Formula; Space group; Case; Theory; Remark; Result
Pb3Si5Ge8; Pmm2, orthorhombic; -; DFT-PBE; -; D(E) averaged from about 0.4 eV below to about 0.4 eV above E_F 0.143 states/eV per atom
eta′-Cu6Sn5; -; +1.5% biaxial strain in the (001) plane; DFT-r2SCAN; -; "D(E) averaged from about 0.4 eV below to about 0.4 eV above E_F 0.320 states/eV per atom; E_strained − E_unstrained 4.165 meV per atom; average in-plane stress (σ_xx + σ_yy)/2 (tensile > 0) 2.416 GPa"
NbPt2Si3; Pmc21, orthorhombic; -; DFT-PBE; -; D(E) averaged from about 0.4 eV below to about 0.4 eV above E_F 0.300 states/eV per atom
Ag2PdSn; P3m1, trigonal; at 8 GPa; LDA (VWN); -; D(E) averaged from about 0.4 eV below to about 0.4 eV above E_F 0.361 states/eV per atom
Nb5Cu4Si4; I4/m, tetragonal; -0.5% biaxial strain in the (001) plane; DFT-PBE; -; "D(E) averaged from about 0.4 eV below to about 0.4 eV above E_F 0.345 states/eV per atom; E_strained − E_unstrained 0.777 meV per atom; average in-plane stress (σ_xx + σ_yy)/2 (tensile > 0) -1.569 GPa"
Li6CoMnN4; I222, orthorhombic; -; DFT-PBEsol; doubtful; D(E) averaged from about 0.4 eV below to about 0.4 eV above E_F 0.399 states/eV per atom
ZrTi7Si8; Pmmm, orthorhombic; +2% uniaxial strain along [100]; DFT-r2SCAN; -; D(E) averaged from about 0.4 eV below to about 0.4 eV above E_F 0.524 states/eV per atom
Y3Pt4; R-3, rhombohedral; -; DFT (LDA); -; D(E) averaged from about 0.4 eV below to about 0.4 eV above E_F 0.426 states/eV per atom
In3B3N5P; P3m1, trigonal; -; r²SCAN+rVV10; -; D(E) averaged from about 0.4 eV below to about 0.4 eV above E_F 0.161 states/eV per atom
Hf4CN2; Cmme; -; DFT-PBEsol; -; "D(E) averaged from about 0.4 eV below to about 0.4 eV above E_F 0.467 states/eV per atom; configurational energy (I-4m2 ordering taken as zero) 0.928 meV per atom"
LiTi2O4 spinel; -; +4.5% biaxial strain in the (001) plane; DFT-PBE; -; "D(E) averaged from about 0.4 eV below to about 0.4 eV above E_F 0.359 states/eV per atom; E_strained − E_unstrained 25.22 meV per atom; average in-plane stress (σ_xx + σ_yy)/2 (tensile > 0) 8.119 GPa"
MnFe2Si; R-3m, rhombohedral; -3% biaxial strain in the (11-20) plane, other dimensions held; DFT-PBE; doubtful; "D(E) averaged from about 0.4 eV below to about 0.4 eV above E_F 0.718 states/eV per atom; largest local spin magnetic moment μ_spin 2.441 μ_B; E_strained − E_unstrained 37.86 meV per atom; average in-plane stress (σ_xx + σ_yy)/2 (tensile > 0) -19.89 GPa"
NbW3Se5Te3; Cm, monoclinic; +3% biaxial strain in the (100) plane, other dimensions held; rev-vdW-DF2; doubtful; D(E) averaged from about 0.4 eV below to about 0.4 eV above E_F 0.299 states/eV per atom
Hf3Nb2WN6; Cmmm, orthorhombic; -; DFT-PBEsol; -; D(E) averaged from about 0.4 eV below to about 0.4 eV above E_F 0.433 states/eV per atom
WNb2Mo3Co7; R3m, rhombohedral; -; DFT-PBEsol; -; "D(E) averaged from about 0.4 eV below to about 0.4 eV above E_F 1.182 states/eV per atom; spin polarization ratio near the Fermi energy -5.67 %; largest local spin magnetic moment μ_spin 0.930 μ_B"
CrGa4; C2/m; +2% biaxial strain in the (001) plane, other dimensions held; DFT-PBE; -; "D(E) averaged from about 0.4 eV below to about 0.4 eV above E_F 0.500 states/eV per atom; largest local spin magnetic moment μ_spin 2.645 μ_B; E_strained − E_unstrained 5.015 meV per atom; average in-plane stress (σ_xx + σ_yy)/2 (tensile > 0) 2.438 GPa"
InBiGaAlSb4; Aem2; -3% biaxial strain in the (100) plane, other dimensions held; DFT-r2SCAN; -; "D(E) averaged from about 0.4 eV below to about 0.4 eV above E_F 0.201 states/eV per atom; E_strained − E_unstrained 20.58 meV per atom; average in-plane stress (σ_xx + σ_yy)/2 (tensile > 0) -3.377 GPa"
Ge2BiIn3Te8; Pm; -; revTPSS; -; D(E) averaged from about 0.4 eV below to about 0.4 eV above E_F 0.538 states/eV per atom
TiMoS5; Pmn21, orthorhombic; at 1 GPa; DFT-PBEsol; doubtful: the cell's symmetry or starting geometry may have kept it from a lower structure; D(E) averaged from about 0.4 eV below to about 0.4 eV above E_F 0.482 states/eV per atom
WTi3O8; C2/m; +1% biaxial strain in the (001) plane; DFT-r2SCAN; doubtful: the average over energy may be far from the value at the Fermi level itself, and can even change the other way; "D(E) averaged from about 0.4 eV below to about 0.4 eV above E_F 0.368 states/eV per atom; spin polarization ratio near the Fermi energy 62.12 %"
TiRu3O8; C2/m, monoclinic; -2% uniaxial strain along [001]; optB88-vdW; -; "D(E) averaged from about 0.4 eV below to about 0.4 eV above E_F 0.711 states/eV per atom; E_strained − E_unstrained 0.937 meV per atom; uniaxial stress (+ tensile, − compressive) -1.383 GPa"
Nb2S3Te; P-3m1; -; PBE+D3(BJ); doubtful; D(E) averaged from about 0.4 eV below to about 0.4 eV above E_F 0.741 states/eV per atom
WMo2TaTe8; Pm, monoclinic; -; rev-vdW-DF2; -; D(E) averaged from about 0.4 eV below to about 0.4 eV above E_F 0.380 states/eV per atom
WMo2ReS8; P3m1; +3.6% biaxial strain in the (0001) plane; PBE+D3(BJ); -; "D(E) averaged from about 0.4 eV below to about 0.4 eV above E_F 0.245 states/eV per atom; spin polarization ratio near the Fermi energy 14.68 %; largest local spin magnetic moment μ_spin 0.350 μ_B; E_strained − E_unstrained 26.37 meV per atom; average in-plane stress (σ_xx + σ_yy)/2 (tensile > 0) 7.000 GPa"
ReMoO6; P4/nmm, tetragonal; -3% biaxial strain in the (001) plane; DFT-PBEsol; doubtful; D(E) averaged from about 0.4 eV below to about 0.4 eV above E_F 0.195 states/eV per atom
Fe6Co5Ni; Cmmm; -1% biaxial strain in the (001) plane; DFT-r2SCAN; -; "D(E) averaged from about 0.4 eV below to about 0.4 eV above E_F 0.620 states/eV per atom; spin polarization ratio near the Fermi energy -57.49 %; largest local spin magnetic moment μ_spin 3.076 μ_B; E_strained − E_unstrained 1.596 meV per atom; average in-plane stress (σ_xx + σ_yy)/2 (tensile > 0) -2.247 GPa"
W3MoGeSi7; Cm, monoclinic; +1.2% biaxial strain in the (001) plane; r²SCAN+rVV10; -; D(E) averaged from about 0.4 eV below to about 0.4 eV above E_F 0.116 states/eV per atom
SnGeSb4Te8; C2/m, monoclinic; -2.4% biaxial strain in the (100) plane; DFT (LDA); -; D(E) averaged from about 0.4 eV below to about 0.4 eV above E_F 0.435 states/eV per atom
PdPt2Ni9; Cmmm, orthorhombic; -; DFT-PBEsol; -; "D(E) averaged from about 0.4 eV below to about 0.4 eV above E_F 1.500 states/eV per atom; spin polarization ratio near the Fermi energy -63.22 %; largest local spin magnetic moment μ_spin 0.792 μ_B"
SrCa3Si8; C222; -2.4% uniaxial strain along [010]; PBE+SOC; -; D(E) averaged from about 0.4 eV below to about 0.4 eV above E_F 0.290 states/eV per atom
AgAlSb4O12; P2/m; +2.25% shear strain between [100] and [010]; DFT-PBEsol; -; "D(E) averaged from about 0.4 eV below to about 0.4 eV above E_F 0.067 states/eV per atom; E_strained − E_unstrained 0.712 meV per atom; shear stress τ 0.850 GPa"
Ti3Mo3C4Si2; P3m1, trigonal; +0.8% biaxial strain in the (0001) plane; TPSS; -; D(E) averaged from about 0.4 eV below to about 0.4 eV above E_F 0.485 states/eV per atom